DFT results

Within MACE-MPA-0 (machine-learned potential), Sc2SiGeO7 (Cm) is found to have a shear modulus (Hill average) of 59.85 GPa, a Young's modulus (Hill average) of 158.2 GPa, a highest zone-centre vibration of the computed cell of 1013 cm⁻¹, a Poisson's ratio (Hill average) of 0.322, a longitudinal speed of sound in a polycrystal of 7.852 km/s and a transverse speed of sound in a polycrystal of 4.022 km/s.

CdZnSnSe4 (I-4) (+2% biaxial strain in the (001) plane, other dimensions held) was studied in PBEsol+D3(BJ), where its energy relative to the unstrained cell equals 5.080 meV/atom and its mean in-plane stress, positive in tension equals 1.563 GPa.